First-principles data

With GFN1-xTB (tight binding), we obtain for Hf1 N8 Si5 (F-43m) (remark: doubtful) a harmonic average of the effective mass of holes over crystal directions of 5.980 m_0.

Calculations on chalcopyrite silver gallium telluride with PBEsol (remark: doubtful: the gap is so narrow that the bands may be inverted) yield a harmonic average of the effective mass of holes over crystal directions of 0.076 m_0.

With r2SCAN, we obtain for the magnesium indium hafnium oxide MgIn2HfO6 (R-3) (under uniaxial strain of -0.5% in the [1-100] direction) (remark: doubtful) a harmonic average of the effective mass of holes over crystal directions of 1.641 m_0.

With mBJ, we obtain for Ga4Si3GeO14 (R-3m) a harmonic average of the effective mass of holes over crystal directions of 1.808 m_0.

Calculations on Ag2 Cl6 Li1 Sb1 (R3) with r2SCAN (remark: doubtful) yield a harmonic average of the effective mass of holes over crystal directions of 2.232 m_0.

With r2SCAN, we obtain for Ag2Se (Pn-3m) a harmonic average of the effective mass of holes over crystal directions of 0.793 m_0, a C11 of 40.55 GPa, a C12 of 41.19 GPa and a C44 of -1.29 GPa. In experiments on Ag2Se (P212121), the hole mass is 0.54 m_e.

With MS0, we obtain for Au1 Ca2 Cl1 O2 (R-3m) (remark: doubtful) a harmonic average of the effective mass of holes over crystal directions of 7.697 m_0.

Calculations on Br2 Ge1 La2 (R-3m) with r²SCAN+D3(BJ) (remark: doubtful) yield a harmonic average of the effective mass of holes over crystal directions of 0.924 m_0.

With PBEsol, we obtain for Li8 O8 Si1 Sn1 (Amm2) (remark: doubtful) a harmonic average of the effective mass of holes over crystal directions of 5.825 m_0.

With vdW-DF-C09, we obtain for F6 Ge4 S1 (R3) a harmonic average of the effective mass of holes over crystal directions of 1.105 m_0.

With HSE06, we obtain for Ge1 S10 Si1 Tl4 (P1) (lattice fixed to that of In4SiGeS10) (remark: doubtful) a harmonic average of the effective mass of holes over crystal directions of 0.827 m_0.

Calculations on Be2 Cd3 S1 Se4 (I-4m2) (+1.5% (001) biaxial strain) with PBEsol yield a harmonic average of the effective mass of holes over crystal directions of 0.276 m_0, an energy difference ΔE with respect to the unstrained lattice of 1.931 meV atom⁻¹ and a mean in-plane stress σ_∥ (positive = tensile) of 0.987 GPa.

Calculations on the barium hafnium selenide BaHfSe3 (I4/mcm) with r2SCAN (remark: doubtful) yield a harmonic average of the effective mass of holes over crystal directions of 0.298 m_0.

With PBEsol, we obtain for the cadmium magnesium telluride CdMg3Te4 (Pmm2) a harmonic average of the effective mass of holes over crystal directions of 0.345 m_0, a G_Hill of 12.16 GPa, a Hill Young's modulus E_H of 32.92 GPa, a median of the energy distribution of optical transitions of 4.639 eV and a Poisson's ratio from the Hill-averaged bulk and shear moduli of 0.354.

Calculations on Au4In4TeSe7 (Pm) with PBEsol yield a harmonic average of the effective mass of holes over crystal directions of 0.442 m_0.

Calculations on arsenic monosulfide (C2/c) (at p = 3 GPa) with rMS-RPBEl yield a harmonic average of the effective mass of holes over crystal directions of 0.695 m_0.

Calculations on C10H8N2S (P-1) (at p = 3 GPa) with TM yield a harmonic average of the effective mass of holes over crystal directions of 2.746 m_0.

Calculations on Cd1 Cl6 Ge1 (R-3) with optB88-vdW yield a harmonic average of the effective mass of holes over crystal directions of 1.687 m_0, a G_Hill of 16.23 GPa, a Hill Young's modulus E_H of 42.41 GPa, a C11 of 56.23 GPa and a C12 of 24.34 GPa.

With r2SCAN, we obtain for α-cristobalite silica (P41212) a harmonic average of the effective mass of holes over crystal directions of 1.867 m_0.

Calculations on Cl6 Na1 Sb1 Sr1 (P312) (lattice fixed to that of NaCaSbCl6) with PBEsol yield a harmonic average of the effective mass of holes over crystal directions of 1.192 m_0, a G_Hill of 7.28 GPa, a Hill Young's modulus E_H of 19.84 GPa, a C11 of 38.41 GPa and a C12 of 26.00 GPa.

With PBEsol+D3(BJ), we obtain for BaSiSe3 (C2/m) (remark: doubtful) a harmonic average of the effective mass of holes over crystal directions of 1.050 m_0.

Calculations on C16H16N2Te4 (P-1) with rVV10 (remark: doubtful: the gap is so narrow that the bands may be inverted) yield a harmonic average of the effective mass of holes over crystal directions of 1.550 m_0.

With rev-vdW-DF2, we obtain for Ge1 S6 Sn2 (P-3m1) a harmonic average of the effective mass of holes over crystal directions of 0.885 m_0.

With PBEsol, we obtain for In3 Na1 P2 Te2 (P-4m2) a harmonic average of the effective mass of holes over crystal directions of 0.796 m_0.